Q: What does rev-vdW-DF2 give for SiCl3CH2CHCH2 adsorbed on Si-terminated CoSi2(111)?
A: The minimum adsorbate–surface C–Si distance is 1.97 Å, the longest C-C bond length in the adsorbate is 1.57 Å, the length of the C–Si bond in the adsorbed state is 1.88 Å and the length of the Si–Cl bond in the adsorbed state is 2.06 Å.

Task: estimate the r2SCAN+rVV10 result for a top Si atom (originally bonded to 3 O and 1 F) carrying 1 SCH3 (the surface has 1 F fewer) on α-cristobalite SiO2(101) with 4.9 × 10¹⁴ F atoms per cm² (surface area of 1.63 nm² per cell).
Answer: QTAIM charge of the Si atom 3.23 e, total Bader charge on the ligands -0.68 e, outward displacement of the Si atom 0.07 Å, shortest surface bond of the Si atom 1.62 Å and number of surface bonds retained by the Si atom 3

Q: What does r2SCAN ΔSCF give for a complex of a missing Zn atom and a Ga-on-Zn antisite in IGZO (InGaZnO4) (No. 10) (Ga and Zn ordered in rows, charge -1, atom: Ga with 5 O at 1.88 to 2.03 Å, part of the defect) (remark: such values missed their lab check, which had only other elements)?
A: The Ga 2p core-level shift relative to the perfect crystal is -0.24 eV, the Ga 2p initial-state CLS vs. defect-free bulk is -0.27 eV and the final-state relaxation contribution to the Ga 2p BE shift from the perfect-lattice value is 0.03 eV.

Task: estimate the RPBE//rev-vdW-DF2 result for the reaction Ru(tmm)(CO)2* → Ru(tmm)(CO)* + CO* on Ru(10-15) (tmm: trimethylenemethane) (remark: this method puts whole depositions too far uphill).
Answer: ΔE of reaction with adsorbates at infinite separation -0.42 eV

Task: estimate the r2SCAN on HSE06 geometries result for a complex of a N atom occupying an O lattice site and a N atom occupying an O lattice site in beta-gallia (charge +1, spin 1/2, on the O site with 3 Ga at a mean 1.87 Å and the O site with 3 Ga at a mean 1.87 Å, about C2h symmetry, nucleus: Ga with 6 O at 1.91 to 2.12 Å, 4.35 Å from the atom with the most spin, mean of 4 alike) (remark: this charge is never the stable one; the isotropic part lacks core polarization; in a test radical the isotropic part was over 25% off the all-electron value).
Answer: isotropic hyperfine parameter a(⁶⁹Ga) -3.72 MHz and anisotropic part (A∥ − a_iso)/2 of the ⁶⁹Ga hyperfine interaction 0.16 MHz

Task: estimate the B2GP-PLYP-D3(BJ)//ωB97X-D3(BJ) result for the gas-phase dissociative electron attachment e⁻ + BCl(OEt) → B(OEt) + Cl⁻ (remark: not checked against measurements).
Answer: thermodynamic threshold (T = 0 K) -0.33 eV

Q: What does ωB97M-V//ωB97X-D3(BJ) give for Br⁺ fragment ion production via e⁻ + SiBr2 → SiBr + Br⁺ + 2e⁻ in the gas phase (remark: not checked against measurements)?
A: The thermodynamic threshold (T = 0 K) is 15.41 eV.

Q: What does transition-state theory with Eckart tunneling on ωB97M-V//ωB97X-D3(BJ) give for the gas-phase reaction MoCp2 + HOSiH2OSiH2OH → MoH(OSiH2OSiH2OH)Cp2 (second reactant: a molecular model of a pair of neighbouring silanols; surface modeled: silica) (remark: not checked against measurements; a proton relay through the neighboring OH wasn't searched, and can be far lower; needs a change of spin, so may be far slower)?
A: The log10 of the high-pressure rate constant k∞ (cm³ molecule⁻¹ s⁻¹) on the singlet potential energy surface at T = 100 °C is -19.6, the log10 of the high-pressure rate constant k∞ (cm³ molecule⁻¹ s⁻¹) on the singlet potential energy surface at T = 200 °C is -19.2, the log10 of the high-pressure rate constant k∞ (cm³ molecule⁻¹ s⁻¹) on the singlet potential energy surface at T = 300 °C is -18.8 and the log10 of the high-pressure rate constant k∞ (cm³ molecule⁻¹ s⁻¹) on the singlet potential energy surface at T = 400 °C is -18.6.

Task: estimate the rev-vdW-DF2 result for adsorbed CH3C(CH3)C(CH3)CH3 on the Ru/Si-terminated (110) surface of CsCl-type RuSi.
Answer: adsorption zero-point energy difference, adsorbed minus free state 0.04 eV, adsorbate net charge from Bader charge analysis -0.07 e, work function change upon adsorption at one adsorbate per 0.97 nm² -0.98 eV and maximum harmonic vibrational wavenumber of the adsorbate 3029 cm-1

Q: What does PBEsol give for a random distribution of O on the N sublattice of ditantalum nitride (Ta2N) (No. 164) (6.1 defects per 100 lattice sites, i.e. 18% of the N sublattice) (remark: a cell changed shape, which a film might not allow)?
A: The density of states at the Fermi level is 0.49 states/(eV atom).

Task: estimate the transition-state theory on optB88-vdW//r2SCAN+rVV10 result for the reaction GeH4 → GeH3* + H* (opening one of the surface's Si-Si bonds) on Si(110), with one H on each top Si atom (1.25 nm² cell, gas at 10 Pa) (remark: r2SCAN+rVV10 missed its lab check on sticking probabilities; the product can fall back, so it assumes a further step that takes 1 s; with estimated vibrations).
Answer: log10 of the site-normalized net reaction rate in s⁻¹ at 150 °C, with competing channels neglected -25.3, log10 of the site-normalized net reaction rate in s⁻¹ at 250 °C, with competing channels neglected -20.1, log10 of the site-normalized net reaction rate in s⁻¹ at 350 °C, with competing channels neglected -17.8 and log10 of the site-normalized net reaction rate in s⁻¹ at 450 °C, with competing channels neglected -16.9

Task: estimate the ωB97M(2) with measured sublimation enthalpies and rev-vdW-DF2's formation energy of the solid result for the reaction RhH(PF3)4(g) + Al(CH3)3(g) → RhAl(s) + 4 PF3(g) + C2H6(g) + CH4(g) (remark: the same calculation in ωB97M-V missed its lab check).
Answer: reaction enthalpy ΔH at T = 298 K -1.06 eV

Task: estimate the scalar-relativistic r2SCAN result for an isolated pair of neutral Os and Bi atoms (lowest electronic state found, classical scattering by the repulsive part of the potential, Bi striking Os at rest, by laboratory energy) (remark: not checked against measurements).
Answer: −(1/N)(dE/dx)_n at E = 210 eV 639 eV Å², −(1/N)(dE/dx)_n at E = 630 eV 1270 eV Å², −(1/N)(dE/dx)_n at E = 2099 eV 2490 eV Å² and −(1/N)(dE/dx)_n at E = 6296 eV 4320 eV Å²

Q: What does r2SCAN+rVV10 give for an O vacancy near the interface of orthorhombic Hf0.5Zr0.5O2(100) on amorphous SiO2 (1.8 Å into the amorphous SiO2 from interface 1, total charge 0, reaction: Si-Si + H2 → Si-H + H-Si) (remark: one path at one site in one model; not checked against measurements)?
A: The forward reaction barrier is 2.35 eV.

Task: estimate the LAK on r2SCAN geometries result for an O atom (bonded to 2 In and 1 Ga; 3.68 Å from the defect) at interstitial H (charge -1; as H on metal; nearest metals In at 1.8 Å, Ga at 2.6 Å, Zn at 2.7 Å, Zn at 2.7 Å and In at 2.7 Å) in amorphous In-Ga-Zn-O (In:Ga:Zn = 2:1:1) (remark: such values missed their lab check; a learned potential made the glass; usually not the lowest form at this charge; includes a lasting rearrangement of the glass).
Answer: C_Q (e²qQ/h) of ¹⁷O 4.70 MHz

Q: What does PBEsol on r2SCAN geometries give for a Si atom occupying an Al lattice site in copper dialuminide (CuAl2) (No. 140) (remark: not checked against measurements)?
A: The solution energy of Si relative to bulk Si and bulk Al is 0.26 eV.

Task: estimate the r2SCAN on r2SCAN+rVV10 geometries result for an N atom (in C6H18HfN3; bonded to 2 C and Hf; one of 2 alike) of the adsorbed product of the step Hf(NMe2)4 → Hf(NMe2)3* + NMe2* on hexagonal La2O3 with a bare (0001) surface (adsorbate coverage of 0.83 per nm²) (remark: the product may have lower forms).
Answer: ground-state Bader charge of N -1.29 e and initial-state N 1s CLS range over like atoms (max − min) 0.26 eV

Task: estimate the rev-vdW-DF2//r2SCAN+rVV10 result for EtSH adsorbed on hydroxylated wurtzite ZnO(0001), with 5.6 bridging OH per nm² (coverage 0.92 per nm², intact) (remark: not checked against measurements; the slab has an unscreened polarization field; at best metastable, as a reacted form is lower in r2SCAN+rVV10; a bond of the surface opens).
Answer: adsorption energy, defined as E(adsorbate/surface) − E(surface) − E(free adsorbate) -0.58 eV

Q: What does transition-state theory on r2SCAN+rVV10 give for the etch step (*Ge)3GeH + HF(g) + HF(g) → (*Ge)3GeF + HF(g) + H2(g) (HF replacing H, with a second HF as the proton's relay) on H-covered Ge(111) with one adatom bound to each topmost Ge (simulation cell of 1.25 nm²) (remark: this method missed its lab check on barriers)?
A: The log10 of the forward rate constant (s⁻¹) at 25 °C, starting from the adsorbed reactant is -6.5, the log10 of the forward rate constant (s⁻¹) at 250 °C, starting from the adsorbed reactant is 1.3 and the log10 of the forward rate constant (s⁻¹) at 600 °C, starting from the adsorbed reactant is 5.3.

Q: What does ωB97M-V//ωB97X-D3(BJ) give for the gas-phase dissociative electron attachment e⁻ + ZrCl(OMe)2 → ZrCl(OMe) + OCH3⁻ (remark: not checked against measurements; a ground state's spin is unsure)?
A: The thermodynamic threshold (T = 0 K) is 3.74 eV.

Task: estimate the CCSD(T)//PBE0-D3(BJ) result for the gas-phase reaction W(iPr)Cl5 → WCl5 + iPr (remark: spin-orbit coupling is treated only roughly).
Answer: bond-breaking enthalpy at 298 K 89.4 kJ/mol

Task: estimate the scalar-relativistic r2SCAN result for a neutral P atom interacting with a neutral La atom in vacuum (zero of energy at infinitely separated atoms, lowest electronic state obtained) (remark: not checked against measurements; r2SCAN's free La atom has a configuration that isn't the lowest in CCSD(T)).
Answer: interaction energy at a separation of 1 Å 154.3 eV, interaction energy at a separation of 1.1 Å 105.1 eV, interaction energy at a separation of 1.2 Å 70.60 eV, interaction energy at a separation of 1.3 Å 46.37 eV, interaction energy at a separation of 1.4 Å 29.60 eV and interaction energy at a separation of 1.5 Å 18.30 eV

Q: What does ωB97X-D3(BJ) give for gaseous AuMe(PMe3) (name: methyl(trimethylphosphine)gold)?
A: The Au–C distance (center to ligand) is 2.071 Å, the r(Au-P) is 2.285 Å and the carbon–gold–phosphorus angle is 180 deg.

Q: What does scalar-relativistic ωB97M-V give for a neutral Zr atom interacting with a neutral Ba atom in vacuum (head-on impact, CM-frame energies, lowest electronic state obtained) (remark: not checked against measurements)?
A: The r_min at 1000 eV is 0.709 Å and the r_min at 3000 eV is 0.507 Å.

Task: estimate the r2SCAN ΔSCF result for an O atom (of a hydroxyl; neighbours In at 2.16 Å (which has 6 O), Zn at 2.16 Å (5 O), Zn at 2.18 Å (5 O); H at 0.966 Å; 0.97 Å from the defect) at interstitial H (charge +1; as a hydroxyl; nearest metals Zn at 2.6 Å, Zn at 2.6 Å, In at 2.6 Å, Zn at 2.8 Å and Zn at 2.8 Å) in amorphous In-Ga-Zn-O (In:Ga:Zn = 5:1:6) (remark: a learned potential made the glass; includes a lasting rearrangement of the glass; without the cell's charged background, about 0.2 eV higher per unit of positive charge).
Answer: O 1s core-level shift (CLS) from the mean O binding energy in the pristine film 1.22 eV

Task: estimate the r2SCAN result for zinc blende GaN doped with 58.3% Sc on the cation sites (cell and ions relaxed to zero stress, single Sc28Ga20N48 SQS cell) (remark: not checked against measurements).
Answer: relative energy (wurtzite phase = 0) 119.3 meV per formula unit

Q: What does B2GP-PLYP-D3(BJ)//ωB97X-D3(BJ) give for the gas-phase dissociation WOF4(AsH3) → WF4(AsH3) + O (remark: not checked against measurements)?
A: The bond cleavage energy at 0 K is 7.43 eV.

Q: What does ωB97M-V//ωB97X-D3(BJ) give for the gas-phase dissociation n-Si4H10⁻ → Si2H5⁻ + Si2H5 (parent molecule: tetrasilane) (remark: not checked against measurements)?
A: The 0 K dissociation energy is 1.41 eV.

Task: estimate the r2SCAN result for B on N's site in BN (F-43m) (charge +2) (remark: such values missed their lab check, which had only other elements).
Answer: B 1s XPS binding energy shift from the pristine host (initial-state approximation, one atom 0.0 Å away from the defect center) 0.66 eV, boron 1s initial-state core-level shift (CLS) in binding energy with respect to the pristine crystal, for the one atom with the lower value among 2 inequivalent types 1.6 Å from the center of the defect 0.13 eV, initial-state B 1s core-level shift (CLS, binding-energy scale) from pristine bulk for one atom in the shell 1.6 Å from the defect center, higher in value of the shell's 2 site classes 0.30 eV and initial-state EB(defective) − EB(pristine) for B 1s, averaged over 2 atoms 2.0 Å from the defect center 1.79 eV

Task: estimate the harmonic transition-state theory on r2SCAN+rVV10//rev-vdW-DF2 result for the decomposition of surface-bound PF2O to surface-bound PFO and fluorine adatom on Rh(111) (remark: the same calculation in rev-vdW-DF2 missed its lab check on barriers; the slab's lower magnetic state isn't used).
Answer: log10 of the forward rate coefficient in s⁻¹ at 200 °C 0.3, log10 of the forward rate coefficient in s⁻¹ at 300 °C 2.4, log10 of the forward rate coefficient in s⁻¹ at 400 °C 4.0 and 300 °C reverse rate constant per site at unit coverages, log10(k/s⁻¹) 6.2

Task: estimate the HSE06 on r2SCAN+rVV10 geometries result for scandium-doped wurtzite AlN (41.7% of cation sites) with dopants filling consecutive basal planes in turn (Al28Sc20N48 cell relaxed to zero stress, P reversal in 48 f.u., lowest-energy path obtained with no constraints imposed).
Answer: computed Eg (at the transition state) 3.71 eV

Q: What does RPBE ΔSCF on r2SCAN+rVV10 geometries give for a surface Mo atom (bonded to 10 Mo, and to C, O and Co of the adsorbate; 0.1 Å above the adsorbate-free surface's top heavy atom) beside the adsorbed product of the step Co(C5H5)(CO)* → Co(C5H5)* + CO* (earlier: CoCp(CO)2 dissociates at its bond to CO) on bare Mo(110) (coverage 0.89 per nm²) (remark: its lab check passed, but had no case like this; the product may have lower forms)?
A: The molybdenum 3d5/2 electron binding energy below the Fermi level after calibration against a single experimental peak is 227.86 eV and the EB(Mo 3d5/2) − EB(substrate Mo 3d5/2) is -0.03 eV.